Computed values

We ran PBEsol on Ti17O47 (P2/m, No. 10) and found that its E_form is -2.0 eV atom⁻¹.

We ran PET-OMat-S (machine-learned potential) on Ga7P6Sb (R3m) and found that its E_form is -0.3 eV atom⁻¹.

When CuAgNiSn2 (P3m1, No. 156) is calculated with r2SCAN, the E_form is 0.0 eV atom⁻¹.

We ran MACE-MPA-0 (machine-learned potential) on In6AlGaPtO8 (F-43m, No. 216) and found that its E_form is -1.7 eV atom⁻¹.